With DFT-r2SCAN, we obtain for Ag2PdCoF6 [P-1, No. 2] a net magnetic moment of 0.30 μB/atom.
Calculations on ZnCdMnNbO6 [P1, No. 1] with MACE-MPA-0 (machine-learned potential) yield a shear modulus (Hill average) of 55.42 GPa, a Young's modulus (Hill average) of 145.7 GPa, a highest zone-centre vibration of the computed cell of 720.4 cm⁻¹, an energy of mixing from Zn2MnNbO6 and Cd2MnNbO6 in the P1 structure of 5.958 meV/atom, a Poisson's ratio (Hill average) of 0.315 and a longitudinal speed of sound in a polycrystal of 5.915 km/s.
With DFT-HSE06, we obtain for CaBi2O4 [R-3m, No. 166] a calculated smallest direct gap of 3.643 eV and a hole mass (harmonic mean over directions) of 1.134 m_e.
Calculations on Pu4SbP3 [Pm-3m, No. 221] with MGGAC yield a net magnetic moment of 2.45 μB/atom.